DFT results

At the r²SCAN level, BaRhZn₃ (Pm3̄m, No. 221) shows a reflectance trough wavelength of 450 nm and a R at the reflectance dip of 35 %.

At the r²SCAN+rVV10 level, BaTiSe₂S (P4/mmm, No. 123) shows a plasmonic FOM (−Re ε/Im ε) at 633 nm of 0.00, a solar absorptance of an opaque sample of 55 %, a luminous transmittance of a 10 nm thick film of 30 %, a width of the hyperbolic region of 0.00 eV and a mean interband ε″ (800–2500 nm) of 9.4.

According to r²SCAN, C1b MnAuSb has a ratio of absorption cross-section to particle volume for a small sphere suspended in water at wavelengths of 400 to 700 nm of 11 μm²/μm³ and a ratio of absorption cross-section to particle volume for a small sphere suspended in water at wavelengths of 700 to 1350 nm of 3.9 μm²/μm³.

According to r²SCAN, the 121Sb Mössbauer spectrum of HfTi2Pd4Sb4 (I-42m) has a mean isomer shift δ with respect to InSb of 1.74 mm/s.